DFT results

crystal  case  theory  remark  number of free carriers per dopant atom in the host bands
heavily aluminum-doped β-Ga2O3 (C2/m) with dopants occupying 8.33% of the gallium sites (3.2×10²¹ atoms/cm³)  neutral dopant in a periodic supercell, site coordinated by 6 O, undoped r2SCAN lattice parameters, C_s site symmetry, without SOC  r2SCAN  not checked against measurements; another form is close in energy, and other methods may prefer it  0.00
P42/mnm SnO2 with [Ti_Sn] = 1.1×10²¹ cm⁻³ (4.17% of Sn sites)  periodic charge-neutral doping, pristine r2SCAN lattice constants, SOC not included  TASK on r2SCAN geometries  not checked against measurements  0.00